r²SCAN predicts that an ultrathin sheet of TaSnSe4 (P2/m) (1 layer) (remark: doubtful: it includes the strain energy of another functional's geometry) has a formation enthalpy of -0.62 eV atom⁻¹.

PET-OMat-S+D3(BJ) (machine-learned potential) predicts that an ultrathin sheet of MoSeTe (P6_3mc) (2 layers) has an energy of cleavage of 0.62 J/m^2.

RPBE predicts that neutral antisite Al on the Ga sublattice in AlGa2As3 (I-4m2) (54-atom cell, from the pure elements) (remark: doubtful: it includes the strain energy of another functional's geometry) has a defect formation energy of -0.29 eV.

r2SCAN+rVV10 predicts that ordered Hf0.4Zr0.4Ti0.2N (R3m) has a density of states N(E) averaged over approximately EF ± 0.4 eV of 0.319 states/eV per atom.